Calculated properties

We ran r2SCAN meta-GGA on Ru5TaSi4 [P4/mmm] (at a pressure of 2 GPa) and found that its min. optical phonon freq. at Γ (imag. as negative) is 27.39 cm^-1. When PbHgCu2Se4 [I-42m] is calculated with r2SCAN meta-GGA, the ΔEf is -0.27 eV per atom. When GeSn2S2Se4 [P3m1] is calculated with rVV10, the mean atomic volume is 24.8 Å^3/atom. When hafnium titanate [I41md] is calculated with PET-OMat-S (machine-learned potential) (remark: without LO-TO splitting), the ω_max(Γ) is 780 cm^-1. When Nb2MoTaTi2C6 [C2] (-1.5% equibiaxial strain in (001)) is calculated with DFT (PBEsol) (remark: without LO-TO splitting), the ω_max(Γ) is 728 cm^-1. We ran r2SCAN meta-GGA on ZnRuBa2O6 [Fm-3m] (uniaxial strain ε = -1% along [111]) (remark: not the ground state) and found that its mean atomic volume is 13.1 Å^3/atom. When Be3Hg2S4Se [R3m] is calculated with r2SCAN+D4, the ΔEf is -0.69 eV per atom. We ran DFT-LDA on GaBP2 [P-4m2] (remark: doubtful: the gap is so narrow that the bands may be inverted) and found that its directional harmonic mean hole mass ⟨1/mh*⟩⁻¹ is 0.233 m0. We ran PET-MAD-S 1.6 (machine-learned potential) on WPt2In [P4/mmm] and found that its mean atomic volume is 16.5 Å^3/atom. We ran HSE06 hybrid DFT on MgSbTe2Br [C2/m] (constrained to the MgSbSe2Br lattice) and found that its calculated VBM–CBM gap is 1.55 eV. We ran GAM on In2LiSbS2 [I-4m2] and found that its ΔEf is -0.47 eV per atom. When In2Pt4YCa [P-6m2] is calculated with BLYP, the ΔEf is -0.95 eV per atom.